First-principles data

Formula; System; Theory; Remark; E_B(Mg 2p3/2) − E_B(substrate Mg 2p3/2) [eV]
clean (100) surface of MgO; "surface Mg atom (bonded to 5 O, and to N of the adsorbate; 0.2 Å above the adsorbate-free surface's top heavy atom; one of 3 alike) beside intact adsorbed Hf(NMe2)4, at a coverage of 0.71/nm²"; HSE06 ΔSCF on r²SCAN+rVV10 geometries; its lab check passed, but had no case like this; 0.42